Calculated properties

CsMoH3 (cesium molybdenum hydride) [Pm-3m]
functional: LAK
theoretical energy band gap: 0.00 eV